Simulation summary

## hexagonal bismuth tellurochloride (P6$_3$mc, hexagonal)
r2SCAN+rVV10 and r2SCAN results
mean longitudinal polar phonon: 20 meV

## rhombohedral InYBa$_3$S$_6$ (R-3c, rhombohedral)
r2SCAN+rVV10 and r2SCAN results
mean longitudinal polar phonon: 34 meV

## trigonal palladium dioxide (P-3m1, trigonal)
r2SCAN+rVV10 and r2SCAN results
mean longitudinal polar phonon: 77 meV

## tetragonal GaRh$_2$Ta$_2$Sb (I-42d, tetragonal)
DFT (r2SCAN) results
mean longitudinal polar phonon: 32 meV

## hexagonal MoWSeS$_3$ (P-6m2, hexagonal)
r2SCAN+rVV10 and r2SCAN results
mean longitudinal polar phonon: 39 meV

## tetragonal HfZnCu$_2$S$_4$ (I-42m, tetragonal)
DFT (r2SCAN) results
mean longitudinal polar phonon: 35 meV

## monoclinic Sn$_4$CaSr$_3$O$_{12}$ (Pm, monoclinic)
DFT (r2SCAN) results
mean longitudinal polar phonon: 61 meV

## cubic Bi$_5$AgSe$_8$ (F-43m, cubic)
r2SCAN+rVV10 and r2SCAN results
mean longitudinal polar phonon: 19 meV